DFT-HSE06 gives La substituting for Sr in SrGeP2 [I-42d] (1 in 8) a calculated largest energy gap near the Fermi level of 1.050 eV and a calculated highest occupied to lowest unoccupied eigenvalue gap of 0.000 eV.
DFT-r2SCAN gives a neutral Pt monovacancy (site 3 of 3) in Sr2Pt4PdGa3 [P-4m2, No. 115] (30-site supercell) an electronic DOS in a window of about ±0.4 eV centered on the Fermi energy of 0.416 states/eV per atom.
DFT-PBEsol gives SnSi3C [Imm2, No. 44] a calculated band gap of 0.00 eV.
DFT-r2SCAN predicts that a neutral Zn monovacancy in BaRh2Zn [R3m, No. 160] (32-site supercell) has an electronic DOS in a window of about ±0.4 eV centered on the Fermi energy of 0.886 states/eV per atom.
DFT-HSE06 predicts that an InGa4Sb5(100) slab [Imm2, No. 44] (film 6.6 angstroms in thickness) has an ionisation energy of 4.96 eV.
DFT-r2SCAN predicts that In at the P position in wurtzite-derived Mg2PN3 (sublattice concentration 1/8) has a ΔE_sub of 7.54 eV.
DFT-PBEsol predicts that Au at the W position in W2C (ditungsten carbide) [P-31m, No. 162] (sublattice concentration 1/18) has a ΔE_sub of 2.64 eV.
DFT-PBEsol predicts that Sn at the Sb position in Ba2SbTe5 [I4mm, No. 107] (sublattice concentration 1/4) has an electronic DOS in a window of about ±0.4 eV centered on the Fermi energy of 0.244 states/eV per atom.
PET-OMat-S (machine-learned potential) gives NaSbSeS [P2/m, No. 10] a formation energy of -0.63 eV/atom.
DFT-r2SCAN predicts that a neutral Au monovacancy in AuAg2 [I4/mmm, No. 139] (27-site supercell) has an average outward movement of the atoms coordinating the defect site of -0.046 angstrom and a maximum atomic displacement in the host lattice of 0.048 angstrom.
DFT-HSE06 predicts that a Rh4Cu(110) slab [I4/m, No. 87] (film 8.4 angstroms in thickness) has an electronic DOS in a window of about ±0.2 eV centered on the Fermi energy of 0.965 states/eV per atom.
DFT-HSE06 gives a Ca4PtAu(001) slab [C2/c, No. 15] (film 8.2 angstroms in thickness) an electronic DOS in a window of about ±0.2 eV centered on the Fermi energy of 0.504 states/eV per atom.